ωB97X-D3(BJ) run on gaseous Zr(OMe)3(OSiMe3), name: trimethoxo(trimethylsiloxo)zirconium finished: shortest Zr-O distance (center to ligand) = 1.929 Å, longest Zr-O distance (center to ligand) = 1.949 Å, smallest O-Zr-O angle = 109 degrees, largest O-Zr-O angle = 110 degrees